Simulation summary

GaYO₃ in Pm3̄m | HSE06 | calculated minimum vertical band gap: 5.017 eV | hole effective mass m_h* harmonically averaged over directions: 0.779 m_0
Al₆W₂Ta₃ in Cmmm | MN12-L | calculated VBM–CBM gap: 0.00 eV
PdPt₂NiSc₄ in R3̄m | MACE-MPA-0 (machine-learned potential) | bulk modulus: 120 GPa
RhTi₃ in Cmcm | PBEsol | volume: 15.2 Å³/atom
In₅PtHf in P4/mmm | r²SCAN+rVV10 | near-Fermi-level density of states (DOS, window half-width ≈ 0.2 eV): 0.388 states/eV per atom
Co₃Si in P6₃/mmc, uniaxially strained by +2% along [0001] | GFN1-xTB (tight binding) | energy difference ΔE with respect to the unstrained lattice: 4.314 meV atom⁻¹ | uniaxial tensile stress (negative in compression): 5.835 GPa
Al₄Ga₂P₅As in P3m1, (0001) in-plane biaxial strain of -1.5% | GFN1-xTB (tight binding) | energy difference ΔE with respect to the unstrained lattice: 4.351 meV atom⁻¹ | average in-plane normal stress (+ tensile, − compressive): -2.323 GPa
NiMn₄Ta₅ in P4/mmm, biaxially strained by +3% in the (001) plane, cell otherwise fixed | r²SCAN | average nearest-neighbor distance: 2.684 angstrom | shortest center-to-vertex distance in the Ta coordination polyhedron: 2.668 angstrom | first-shell Ta bond distance (max.): 2.709 angstrom
rhombohedral perovskite AlLaO₃, +1.5% shear deformation between [0001] and [112̄0] | HSE06 | calculated VBM–CBM gap: 5.07 eV [measured: unstrained AlLaO3 (perovskite, R-3c): band gap 5.6 eV]
ZrAuPO₅ in C2/c | r²SCAN | volume: 13.9 Å³/atom
V₂ZrN in Cmmm | PET-OMAD-S (machine-learned potential) | volume: 13.0 Å³/atom
NbRb₂Br₆ in Fm3̄m | r²SCAN | E_form: -1.63 eV atom⁻¹